At the r²SCAN level, Ir-193 Mossbauer data on Mn4Ir2GaSi (P-4m2) shows an Ir Mössbauer ΔEQ of 1.00 mm/s, a Vzz at the Ir nucleus of 6.10 ×10²¹ V/m² and an asymmetry parameter η of the Ir EFG tensor of 0.61.
According to r²SCAN, tetragonal spinel CuRh2O4 has a spin-wave exchange stiffness D of 260 meV Å² and an exchange stiffness constant of 1.4 pJ/m.